DFT results

compound  symmetry  functional  bulk modulus K [GPa]
Zr₂Pd₃Cd  No. 123  DFT-r2SCAN  126
Zr₂Co₁₂P₇  No. 174  DFT-r2SCAN  231
KPd₆Se₂  No. 123  DFT-r2SCAN  61
perovskite GdTiO₃  -  r2SCAN+U  188
MgAu2Ga2  P63/mmc  DFT-r2SCAN  87
cadmium ferrite (CdFe₂O₄)  -  r2SCAN+U  170
ThCoC2  Amm2  DFT-r2SCAN  196
HgIn₂Se₃  No. 12  r2SCAN+rVV10  18
Sc3Ga5O12  Pm  DFT-r2SCAN  164
Ga₃Te  No. 166  DFT-PBEsol  50
Co2ZnSi  Fm-3m  DFT-r2SCAN  214
MnGa₂O₄  No. 74  r2SCAN+U  192
OsSbTe  No. 14  r2SCAN+rVV10  137
OsGa₃  No. 136  r2SCAN+rVV10  140
Zr₃InH₂  No. 123  DFT-r2SCAN  112
La2FeGaO6  P21/c  r2SCAN+U  178